Compound & Symmetry & Functional & Volume per atom [A^3/atom] \\
\hline
Ca4Te3S & Pm-3m & SCAN & 30 \\